First-principles data

Task: estimate the LDA result for BaLi₉Co₂ (P6/mmm) (remark: doubtful: it includes the strain energy of another functional's geometry).
Answer: ΔH_f 0.29 eV/atom

Task: estimate the HSE06@PBE result for spinel MgRh₂O₄ (Fd-3m) (ε_[001] = -3%, uniaxial) (remark: doubtful: the step to a band edge, which was taken from another method's bands, may not hold here).
Answer: calculated minimum direct band gap 2.849 eV

Q: What does GGA-PBE give for CuCd₂GaSe₄ (Cm)?
A: The cell length a is 14.00 Å, the b is 4.185 Å, the cell length c is 7.248 Å, the crystallographic density D_x is 5.347 g/cc, the average nearest-neighbor distance is 2.508 Å and the ∠(a, c) of the conventional cell is 99.63 °.

Task: estimate the LDA result for wurtzite GaAs (P6₃mc).
Answer: bulk modulus K 73 GPa
In the lab, GaAs (F-43m) shows a bulk modulus of 74.7 GPa.